| formula | case | method | remark | result |
|---|---|---|---|---|
| V_O near an interface of Hf0.5Zr0.5O2/SiO2/Si(001) | in amorphous Hf0.5Zr0.5O2, 1.7 Å from the first SiO2/Hf0.5Zr0.5O2 interface (interface 2), site coordinated by 3 Hf | r2SCAN meta-GGA | one site in one model; a metastable level in HSE06; not converged with the cell's size; a lower structure may be missing; the same calculation in HSE06 missed its lab check | energy of the +2/+1 charge transition level above the valence-band maximum of silicon 0.40 eV |
| O vacancy near the interface of HfO2/SiO2 on Si(001) (model 2) | d = 1.0 Å into a-SiO2 from the second SiO2–HfO2 interface (#3), 2 Si nearest neighbours | HSE06 hybrid DFT | one site in one model; one charge is only metastable; this method missed its lab check | energy of the +1/0 charge transition level above the valence-band maximum of silicon -0.63 eV; E_C − E_t (+1/0, Si) 1.76 eV; E(+1/0) − E_V, with E_V of amorphous HfO2 2.11 eV; trap depth below the conduction band of amorphous HfO2, +1/0 transition 3.44 eV; E(+1/0) − E_V, with E_V of amorphous SiO2 2.97 eV; trap depth below the conduction band of amorphous SiO2, +1/0 transition 4.50 eV |